Computed values

According to GGA-PBEsol, Al5Cu2NiIr2 (Cm, monoclinic) has an E_f of -0.5 eV atom⁻¹.

According to r2SCAN meta-GGA, Y4CoRhPd (P2/m) has an E_f of -0.5 eV atom⁻¹.

At the vdW-DF-cx level, TaGaSrSe5 (C2/c, monoclinic) shows an E_f of -1.0 eV atom⁻¹.

At the DFT-LDA level, Al6PtCoRh4 (P4/mmm, tetragonal) (remark: doubtful: it includes the strain energy of another functional's geometry) shows an E_f of -1.0 eV atom⁻¹.

At the PET-OMat-S (machine-learned potential) level, Hg3MnS2Te2 (R-3m, rhombohedral) shows an E_f of -0.1 eV atom⁻¹.

At the GGA-PBEsol level, Ta6Nb6PdPt3 (R3) shows an E_f of -0.4 eV atom⁻¹.

At the r²SCAN+D3(BJ) level, C16H4Br4N4 (P-1, triclinic) shows an E_f of 0.1 eV atom⁻¹.

At the GGA-PBEsol level, TiMoCo8Al2 (P3m1) shows an E_f of -0.2 eV atom⁻¹.

According to PET-OMat-S (machine-learned potential), Co5NiGe3 (P6_3/mcm, hexagonal) has an E_f of -0.1 eV atom⁻¹.

According to MACE-MPA-0+D3(BJ) (machine-learned potential), ordered W0.75Mo0.25SeTe (Cm, monoclinic) has an E_f of -0.4 eV atom⁻¹.

According to rev-vdW-DF2, Ge2SeTe (R3m) (R3m order with 55% unlike pairs) has an E_f of -0.1 eV atom⁻¹.

At the SCAN level, NbTa2AsO10 (Cm, monoclinic) (remark: doubtful: it includes the strain energy of another functional's geometry) shows an E_f of -2.5 eV atom⁻¹.